Simulation summary

rhombohedral SnMn2CdO6 (space group #146), on the lattice of ZnMn2SnO6 by HSE06 => calculated band gap 1.92 eV
tetragonal Ga2AgLiS4 (space group #82) by PBEsol => static dielectric constant 8.8
rhombohedral Y3LaBa3O9 (space group #146) by r²SCAN => mean electronic relative permittivity 3.912, long-wavelength refractive index (mean over directions) 1.978, birefringence (extraordinary less ordinary index) 0.016
tetragonal In2CuPSe2 (space group #119), at 8 GPa by r²SCAN => volume 22.6 Å³ per atom
tetragonal ZnBeTe2 (space group #115), -0.8% uniaxial strain along [110] by PET-OMat-S (machine-learned potential) => energy relative to the unstrained cell 0.240 meV/atom, uniaxial stress, positive in tension -0.391 GPa
orthorhombic La2Br4ICl (space group #38) by HSE06 (remark: doubtful: it relaxed to a cell whose proportions differ from the given one's by over 8%) => hole mass (harmonic mean over directions) 1.257 m_e, shear modulus (Hill average) 5.33 GPa, Young's modulus (Hill average) 13.41 GPa, highest zone-centre vibration of the computed cell 221.6 cm⁻¹, energy of mixing from LaBr2I and LaBr2Cl in the Cmcm structure 4.255 meV/atom, Poisson's ratio (Hill average) 0.259
monoclinic TlCl2Br (space group #8), at 4.5 GPa by HSE06+D3 => lattice constant a 6.369 Å, lattice constant b 11.08 Å, lattice constant c 6.052 Å, density 5.886 g/cm³, mean distance to the nearest neighbour 2.586 Å, shortest distance from Tl to its first shell of neighbours 2.549 Å
cubic Bi3In4Sb (space group #215) by PET-OMAD-S (machine-learned potential) => volume 37.1 Å³ per atom
L10 IrTa by PBEsol+SOC (remark: without LO-TO splitting) => highest zone-center phonon 178 cm⁻¹
hexagonal CdPbSSe (space group #186) by HSE06 => calculated smallest direct gap 2.009 eV
Mo2SSe2Te (space group Pm) by LDA (VWN) => hole mass (harmonic mean over directions) 1.148 m_e
rhombohedral Ga4InAs5 (space group #160) by PET-MAD-S 1.6+D3(BJ) (machine-learned potential) => shear modulus (Hill average) 36.81 GPa, Young's modulus (Hill average) 92.36 GPa, elastic constant C11 116.8 GPa, elastic constant C12 37.27 GPa, elastic constant C13 31.01 GPa, elastic constant C33 132.6 GPa
rhombohedral RuLiF6 (space group #148) by PBEsol => lowest optical phonon at the zone centre (negative if imaginary) 67.18 cm⁻¹
TlGa3Al2N6 (space group P3m1) by r²SCAN => lowest optical phonon at the zone centre (negative if imaginary) 48.96 cm⁻¹
cubic IrMo3 (space group #223), +2% uniaxial strain along [111] by r²SCAN => density of states within about 0.2 eV of the Fermi level 1.053 states/eV per atom, energy relative to the unstrained cell 4.947 meV/atom, uniaxial stress, positive in tension 5.014 GPa
triclinic ScBrCl2 (space group #1) by r2SCAN0 (remark: doubtful: it includes the strain energy of another functional's geometry) => energy of mixing from ScBr3 and ScCl3 in the R-3 structure 2.325 meV/atom
cubic InIrRuHf (space group #216) by WC => formation energy -0.60 eV per atom
orthorhombic Cu3W (space group #25), on the lattice of WAl3 by PBEsol => calculated band gap 0.00 eV
cubic GaCuLaSc (space group #216) by r²SCAN => calculated band gap 0.00 eV
hexagonal AlNb2TiC2 (space group #194) by optPBE-vdW => volume 13.3 Å³ per atom
Zr6MnIn2 (space group P-62m) by PBEsol => density of states within about 0.2 eV of the Fermi level 0.985 states/eV per atom, shear modulus (Hill average) 40.74 GPa, Young's modulus (Hill average) 108.2 GPa, elastic constant C11 162.8 GPa, elastic constant C12 82.94 GPa, elastic constant C13 74.31 GPa
rhombohedral Y4Ca2SO7 (space group #160) by r²SCAN => density 4.109 g/cm³, mean distance to the nearest neighbour 2.298 Å, lattice constant a 6.919 Å, lattice constant c 16.96 Å, mean distance from the Y site to its first shell of neighbours 2.293 Å
rhombohedral Ge2Sn2S3Se (space group #160), +3.38% shear strain between [1-100] and [0001] by PBEsol => mean distance to the nearest neighbour 2.662 Å, shortest distance from Sn to its first shell of neighbours 2.726 Å, longest distance from Sn to its first shell of neighbours 3.151 Å
orthorhombic WV2HfN4 (space group #25) by PBEsol => elastic Debye temperature 654.5 K